Computed values

When a surface Si atom (bonded to 3 C, and to Br of the adsorbate; level with the adsorbate-free surface's top heavy atom) beside reacted HBr (split into Br (on Si) and H (on C)) on bare 4H-SiC(11-20) (coverage 0.93 per nm²) is calculated with r2SCAN+rVV10 (remark: other products may be lower), the distance from Si to its nearest bonded C neighbour is 1.81 Å, the Si-C bond length (max) is 1.95 Å and the distance from surface Si to the bonded Br atom of the adsorbate is 2.26 Å.
We ran r2SCAN+rVV10 on a Si atom (in C3H9Si; bonded to 3 C, and to As of the surface) of the adsorbed product of the step SiMe3(NMe2) → SiMe3* + NMe2* on clean InAs(110) slab (adsorbed at an areal density of 0.64/nm²) (remark: the product may have lower forms) and found that its distance from Si to its nearest bonded C neighbour is 1.86 Å, its Si-C bond length (max) is 1.87 Å, its Si–As(surf) bond length is 2.37 Å and its vertical position with respect to the top non-H surface atom prior to adsorption is 1.7 Å.